PBEsol predicts that cubic BiTiO3 in Pm-3m has a ΔHf of -2.05 eV per atom.
PBE predicts that orthorhombic Ti3Hf2W3Si8 in Pmm2 has a ΔHf of -0.29 eV per atom.
PET-OMAD-S+D3(BJ) (machine-learned potential) gives CuAu-ordered In0.5Ga0.5P in P-4m2 a ΔHf of -0.24 eV per atom.
PBEsol gives trigonal InGa2As3 in P3m1 a ΔHf of -0.25 eV per atom.
PET-MAD-S 1.6 (machine-learned potential) predicts that Ti2CS2 in I4/mmm (remark: doubtful: it includes the strain energy of another functional's geometry) has a ΔHf of -0.92 eV per atom.
r2SCAN gives rhombohedral B2NSb in R3m a ΔHf of 0.76 eV per atom.
LDA predicts that monoclinic TiPtNi2Si4 in Pm has a ΔHf of -0.51 eV per atom.
SevenNet-l3i5 (machine-learned potential) gives monoclinic AgCu2Ge in Pm a ΔHf of 0.07 eV per atom.
rev-vdW-DF2 gives hexagonal ZnSnSe2 in P-6m2 a ΔHf of -0.37 eV per atom.
PBEsol predicts that tetragonal ordered AlP0.5Sb0.5 in P-4m2 has a ΔHf of -0.28 eV per atom.
r2SCAN gives monoclinic Sc5AlN6 in Cm (remark: doubtful: it includes the strain energy of another functional's geometry) a ΔHf of -1.92 eV per atom.
MACE-MPA-0 (machine-learned potential) gives orthorhombic Zn3O2S in Imm2 a ΔHf of -1.24 eV per atom.